| crystal | symmetry | case | theory | result | observed |
|---|---|---|---|---|---|
| CaHo2Mg2Al15 | R-3m, no. 166 | - | DFT-r2SCAN | density 3.71 g cm⁻³; density of states at the Fermi level 0.31 per eV per atom | - |
| CsK8Br(116) surface | I4/mmm, no. 139 | - | r²SCAN+rVV10 | E_surf 0.16 J/m2 | - |
| BeAl5C2N3 | R3m, no. 160 | - | r²SCAN+rVV10 | density 3.10 g cm⁻³; formation energy ΔEcp relative to the most competing phases 52 meV/atom; E_coh 5.75 eV atom⁻¹ | - |
| Ag2MgGeS4 | I-42m | temperature: 900, bands: hse06, carriers: holes, doping: 19 | strained cells' stresses (r²SCAN) | longitudinal elastic constant cl (input to AMSET) 84 GPa | - |
| K2NaSbSeS3 | Cmc21 | - | r²SCAN+rVV10 | net magnetic moment μ 0.00 μ_B/atom | - |
| chalcopyrite CuAlS2 | I-42d, no. 122 | - | DFT-r2SCAN | compression modulus 88 GPa | bulk modulus = 94 GPa (chalcopyrite) |
| K2Cu4O3 | I-4m2 | temperature: 300, grain: 20 | Boltzmann equation in PET-MAD, on a structure that the potential relaxed and DFT didn't | average lattice thermal conductivity at 300 K for a grain size of 20 nm (BTE, machine-learning potential) 0.58 W/mK | - |
| YSe2 | P4/nmm, no. 129 | - | r²SCAN, from the optical spectrum | plasma frequency of the conduction electrons 5.49 eV | - |